According to HSE06@PBE, Cs2LiInBr6 (I4/mmm, tetragonal) has a calculated VBM–CBM gap of 2.62 eV.